Calculations on Ta2Co3Ni in R-3m with DFT-r2SCAN yield a formation energy of -0.14 eV/atom.